Simulation summary

We ran WC on wurtzite magnesium selenide in P63mc, No. 186 (biaxially strained by -1.2% in the (10-10) plane) and found that its strain-induced change in total energy is 1.434 meV atom⁻¹ and its average in-plane normal stress (+ tensile, − compressive) is -0.721 GPa.
We ran DFT (LDA) on rhombohedral ZrAg2Cl6 in R-3, No. 148 (biaxially strained by +2% in the (0001) plane) and found that its strain-induced change in total energy is 2.275 meV atom⁻¹ and its average in-plane normal stress (+ tensile, − compressive) is 0.777 GPa.
We ran DFT (PBEsol) on theta-MnN in I4/mmm (+3% uniaxial strain along [110]) (remark: doubtful) and found that its strain-induced change in total energy is 7.714 meV atom⁻¹.
When chalcopyrite cadmium germanium phosphide in I-42d, No. 122 (-1% uniaxial deformation along [001]) is calculated with PET-OMat-S (machine-learned potential), the strain-induced change in total energy is 0.381 meV atom⁻¹ and the uniaxial stress (tension positive) is -0.535 GPa.
When tetragonal Ti2Ba3S6 in I4/mmm, No. 139 (biaxially strained by -0.5% in the (001) plane) is calculated with MACE-MPA-0 (machine-learned potential), the strain-induced change in total energy is 0.411 meV atom⁻¹ and the average in-plane normal stress (+ tensile, − compressive) is -0.509 GPa.
We ran DFT (LDA) on alpha-tin monosulfide (biaxially strained by -3% in the (001) plane) and found that its strain-induced change in total energy is 8.447 meV atom⁻¹ and its average in-plane normal stress (+ tensile, − compressive) is -2.004 GPa.
We ran SCAN+rVV10 on orthorhombic Al3As2Sb in Imm2, No. 44 (biaxially strained by +3% in the (010) plane) and found that its strain-induced change in total energy is 19.43 meV atom⁻¹ and its average in-plane normal stress (+ tensile, − compressive) is 4.091 GPa.
We ran PET-MAD-S 1.6+D3(BJ) (machine-learned potential) on trigonal Ga2InP3 in P3m1, No. 156 (under biaxial strain of +1.6% in the (0001) plane, other dimensions fixed) and found that its strain-induced change in total energy is 6.155 meV atom⁻¹ and its average in-plane normal stress (+ tensile, − compressive) is 2.742 GPa.